DFT results

We ran DFT (PBEsol) on Ru3Ir in Pmmn and found that its density of states within about 0.2 eV of the Fermi energy is 0.809 states/eV per atom. When the (110) surface of Hf3Ru2Ni in P4/mmm (11.3 Å film) is calculated with optPBE-vdW, the density of states within about 0.2 eV of the Fermi energy is 0.777 states/eV per atom. We ran DFT (LDA) on the (1 1 0) surface plane of MoGeSi in P4/mmm (4.6-Å-thick slab) and found that its density of states within about 0.2 eV of the Fermi energy is 0.747 states/eV per atom. When the (110) surface of Mg2ScZn in P4mm (8.9 Å film) is calculated with vdW-DF (remark: doubtful), the density of states within about 0.2 eV of the Fermi energy is 0.821 states/eV per atom. We ran HSE12s on Ba6IrO2 in C2/m and found that its density of states within about 0.2 eV of the Fermi energy is 0.631 states/eV per atom. We ran DFT (r2SCAN) on CoAg2Cu2 in I4/mmm and found that its density of states within about 0.2 eV of the Fermi energy is 0.385 states/eV per atom, its electron spin polarization in an energy window around EF is -26.53 % and its max. atomic spin moment ms is 1.830 Bohr magnetons. We ran DFT (r2SCAN) on the (0 1 0) surface plane of Ca2GaSi in Amm2 (6.6-Å-thick slab) and found that its density of states within about 0.2 eV of the Fermi energy is 0.535 states/eV per atom. When the (1 0 0) surface plane of Ag3Cu4 in I4/mmm (4.2-Å-thick slab) is calculated with hybrid DFT (HSE06), the density of states within about 0.2 eV of the Fermi energy is 0.239 states/eV per atom. We ran MS-B86bl on the (11-20) surface plane of Ru2PtNiAl4 in R-3m (10.5-Å-thick slab) (remark: doubtful) and found that its density of states within about 0.2 eV of the Fermi energy is 0.377 states/eV per atom. We ran DFT (r2SCAN) on NbMoN in P3m1 and found that its density of states within about 0.2 eV of the Fermi energy is 0.621 states/eV per atom and its average band velocity magnitude at EF is 5.715 10⁵ m/s. When ordered InP0.8As0.2 in R-3m is calculated with HISS (remark: doubtful), the density of states within about 0.2 eV of the Fermi energy is 0.318 states/eV per atom. We ran DFT (PBEsol) on the (10-10) surface plane of UPdIn in P-62m (12.4-Å-thick slab) and found that its density of states within about 0.2 eV of the Fermi energy is 2.314 states/eV per atom, its electron spin polarization in an energy window around EF is 71.94 % and its max. atomic spin moment ms is 2.360 Bohr magnetons. When a free-standing 2D crystal of HfV2SnS8 in Pm (layer number N = 1) is calculated with r²SCAN+D3(BJ), the density of states within about 0.2 eV of the Fermi energy is 0.310 states/eV per atom, the electron spin polarization in an energy window around EF is 90.83 % and the max. atomic spin moment ms is 1.216 Bohr magnetons. We ran r²SCAN+D3(BJ) on a free-standing 2D crystal of O3-cobalt dioxide (4L) and found that its density of states within about 0.2 eV of the Fermi energy is 0.642 states/eV per atom, its electron spin polarization in an energy window around EF is -98.78 % and its max. atomic spin moment ms is 0.702 Bohr magnetons. When the (001) surface of Ni8Ga2Sb in C2/m (10.9 Å film) is calculated with HSEsol, the density of states within about 0.2 eV of the Fermi energy is 0.465 states/eV per atom. We ran DFT (PBEsol) on the (100) surface of SrCa4Ag2 in P21/m (7.7 Å film) and found that its density of states within about 0.2 eV of the Fermi energy is 0.818 states/eV per atom. We ran DFT (PBEsol) on the (0 0 1) surface plane of Sc2TiNbGe2 in P-4m2 (14.6-Å-thick slab) and found that its density of states within about 0.2 eV of the Fermi energy is 0.694 states/eV per atom. We ran rMS-RPBEl on the (100) surface of Y2Pd2Au in P4/mbm (11.1 Å film) (remark: doubtful) and found that its density of states within about 0.2 eV of the Fermi energy is 0.574 states/eV per atom. We ran hybrid DFT (HSE06) on the (1 0 0) surface plane of BaScSn in P4/nmm (12.4-Å-thick slab) and found that its density of states within about 0.2 eV of the Fermi energy is 0.915 states/eV per atom. We ran r²SCAN+SOC on the (1 1 0) surface plane of BaSrIn in F-43m (14.4-Å-thick slab) and found that its density of states within about 0.2 eV of the Fermi energy is 1.468 states/eV per atom. We ran r²SCAN+rVV10 on the (0 1 0) surface plane of La3Ni4Si2 in C2/m (8.0-Å-thick slab) and found that its density of states within about 0.2 eV of the Fermi energy is 0.829 states/eV per atom. We ran r²SCAN+SOC on V4AuSiC2 in P-6m2 and found that its density of states within about 0.2 eV of the Fermi energy is 0.640 states/eV per atom. We ran DFT (PBEsol) on the (11-20) surface plane of TiCuAl2 in R-3m (5.6-Å-thick slab) and found that its density of states within about 0.2 eV of the Fermi energy is 0.787 states/eV per atom. We ran DFT (LDA) on the (0 1 0) surface plane of TiAl5 in Cmmm (12.5-Å-thick slab) and found that its density of states within about 0.2 eV of the Fermi energy is 0.485 states/eV per atom. We ran vdW-DF3-opt2 on Sc2TiRu3Si3 in Amm2 and found that its density of states within about 0.2 eV of the Fermi energy is 0.373 states/eV per atom. We ran DFT (LDA) on the (1 0 0) surface plane of HfNi2Si2 in P4/nmm (5.5-Å-thick slab) and found that its density of states within about 0.2 eV of the Fermi energy is 0.655 states/eV per atom. We ran optB88-vdW on the (1 0 1) surface plane of LaY5Al4 in P4/mmm (10.5-Å-thick slab) (remark: doubtful) and found that its density of states within about 0.2 eV of the Fermi energy is 0.961 states/eV per atom. We ran hybrid DFT (HSE06) on the (10-10) surface plane of ScNb2B6 in P6/mmm (13.9-Å-thick slab) and found that its density of states within about 0.2 eV of the Fermi energy is 0.152 states/eV per atom. When a (101) surface slab of VMo4Si3 (≈11-Å-thick layer with the outermost Mo substituted by Nb, indices in the ordered crystal's lattice basis) is calculated with DFT (r2SCAN), the density of states within about 0.2 eV of the Fermi energy is 0.751 states/eV per atom. We ran vdW-DF3-opt1 on a (001) film of LaSn (about 13 Å thick) and found that its density of states within about 0.2 eV of the Fermi energy is 0.850 states/eV per atom. We ran r²SCAN+D3(BJ)-ATM on the (0 1 0) surface plane of Rb4Hg2O in C2/m (10.6-Å-thick slab) and found that its density of states within about 0.2 eV of the Fermi energy is 0.523 states/eV per atom. We ran hybrid DFT (HSE06) on the (1 1 0) surface plane of Ti5CN4 in I4/mmm (4.2-Å-thick slab) and found that its density of states within about 0.2 eV of the Fermi energy is 0.348 states/eV per atom.